{"compound": "Cs2PdI2F4", "space_group": "C2/m", "system": "+2.4% biaxial strain in the (010) plane", "method": "HSE06@PBE", "calculated min. direct gap [eV]": 1.538}